A (110) slab of NiMn2Cr [P4/mmm] (t_film = 6.1 Å) was studied in MEAM (force field), where its E_surf equals 1.7 J/m².

A (100) slab of NaRbS [P4/nmm] (t_film = 9.3 Å) was studied in PET-OMAD-S (machine-learned potential), where its E_surf equals 0.4 J/m².

Within HSE06, the (11-20) surface of ScTlGeBr6 [P312] (10.5 Å film) is found to have an E_surf of 0.1 J/m².

Within SevenNet-l3i5 (machine-learned potential), a (11-20) slab of Sc4C2F [R-3m] (t_film = 4.9 Å) is found to have an E_surf of 1.5 J/m².

The (11-20) surface of NiAgCu2 [R3m] (5.2 Å film) was studied in MACE-MPA-0 (machine-learned potential), where its E_surf equals 1.2 J/m².

Within PET-OMat-S (machine-learned potential), a (10-10) slab of Pd2IrLa3Mg3 [P-62m] (t_film = 19.4 Å) is found to have an E_surf of 0.8 J/m².

A (001) slab of CuV4Te8 [F-43m] (t_film = 16.1 Å) was studied in HSE06 (remark: doubtful: it includes the strain energy of another functional's geometry), where its E_surf equals 0.4 J/m².

A (110) slab of WLiNa3O5 [P-1] (t_film = 8.7 Å) was studied in N12-SX (remark: doubtful: it includes the strain energy of another functional's geometry), where its E_surf equals 0.5 J/m².

Within HSE06, a (11-20) slab of In2Zn2Mg2Sr [R-3m] (t_film = 9.2 Å) (remark: doubtful: it includes the strain energy of another functional's geometry) is found to have an E_surf of 0.7 J/m².

A (110) slab of Zn2ZrSc [Fm-3m] (t_film = 7.0 Å) was studied in LDA, where its E_surf equals 1.7 J/m².

A (100) slab of Pd3Pt4Ir [I4/mmm] (t_film = 7.8 Å) was studied in LDA (remark: doubtful: it includes the strain energy of another functional's geometry), where its E_surf equals 2.6 J/m².

Within HSE06, a (100) slab of Al2InZn2 [I4/mmm] (t_film = 9.9 Å) (remark: doubtful: it includes the strain energy of another functional's geometry) is found to have an E_surf of 0.9 J/m².

Within r2SCAN, the (100) surface of TiV6Mn2 [C2/m] (17.6 Å film) is found to have an E_surf of 3.3 J/m².

A (001) slab of gallium vanadate [C2/m] (t_film = 12.4 Å) was studied in optB88-vdW (remark: doubtful: it includes the strain energy of another functional's geometry), where its E_surf equals 0.5 J/m².

A (110) slab of IrTaTi2 [P4/mmm] (t_film = 6.5 Å) was studied in PET-OMAD-S (machine-learned potential), where its E_surf equals 2.2 J/m².

Within r²SCAN+SOC, a (100) slab of RaPo3 [P4/mbm] (t_film = 16.5 Å) (remark: doubtful: it includes the strain energy of another functional's geometry) is found to have an E_surf of 0.3 J/m².

Within HSE06, the (100) surface of B5N4P [I-4] (12.1 Å film) is found to have an E_surf of 3.9 J/m².

A (11-20) slab of V2CGe MAX phase (t_film = 5.9 Å) was studied in PET-MAD-S 1.6 (machine-learned potential), where its E_surf equals 2.5 J/m².

Within r²SCAN+SOC, a (10-10) slab of VHf2N3 [P-3m1] (t_film = 8.1 Å) (remark: doubtful: it includes the strain energy of another functional's geometry) is found to have an E_surf of 2.5 J/m².

A (001) slab of TaVO4 [P21/c] (t_film = 10.0 Å) was studied in r2SCAN, where its E_surf equals 1.5 J/m².

Within MACE-MPA-0+D3(BJ) (machine-learned potential), a (11-20) slab of Al4NP3 [R3m] (t_film = 7.4 Å) is found to have an E_surf of 0.8 J/m².

Within PET-OMAD-S (machine-learned potential), a (0001) slab of In3Rh2 [P-3m1] (t_film = 21.9 Å) is found to have an E_surf of 1.1 J/m².

The (100) surface of HfNb2N [P4/nmm] (8.1 Å film) was studied in PBEsol, where its E_surf equals 2.6 J/m².

A (100) slab of TlAgI2 [I4/mcm] (t_film = 4.1 Å) was studied in MACE-MPA-0 (machine-learned potential), where its E_surf equals 0.1 J/m².

Within Stillinger-Weber (force field), a (100) slab of ordered ZnS0.6Se0.4 [Imm2] (t_film = 7.7 Å) is found to have an E_surf of 1.1 J/m².

Within rev-vdW-DF2, the (10-11) surface of V [Im-3m] (10.2 Å film) (remark: doubtful: it includes the strain energy of another functional's geometry) is found to have an E_surf of 2.6 J/m². Measurements on V (bcc, Im-3m) find a mean surface energy of 2.5 J/m².

Within PBEsol, a (100) slab of AlNi7 [I4/mmm] (t_film = 5.2 Å) is found to have an E_surf of 2.6 J/m².

A (010) slab of HgAg2SiS3Te [Cm] (t_film = 4.0 Å) was studied in PBEsol, where its E_surf equals 0.3 J/m².

Within MACE-MPA-0 (machine-learned potential), a (110) slab of CuGdS2 [P21/c] (t_film = 9.3 Å) is found to have an E_surf of 0.6 J/m².

Within HSE06, a (0001) slab of Al3Rh [P63/mmc] (t_film = 3.9 Å) (remark: doubtful: it includes the strain energy of another functional's geometry) is found to have an E_surf of 1.8 J/m².

Within HSE06, the (110) surface of Cs2ThH2S4 [P-1] (13.1 Å film) is found to have an E_surf of 0.3 J/m².

Within SG4, a (11-20) slab of Ca4Se3 [R-3m] (t_film = 10.3 Å) (remark: doubtful: it includes the strain energy of another functional's geometry) is found to have an E_surf of 0.7 J/m².